hexagonal niobium(III) nitride (P-6m2), one F atom captured by the N monovacancy, fluorine with 6 Nb and 8 N in its coordination shell by r2SCAN -> nearest F–Nb separation 2.32 Å, nearest F–N separation 2.90 Å, distance from F to the nearest ideal N lattice site (vacant) 0.00 Å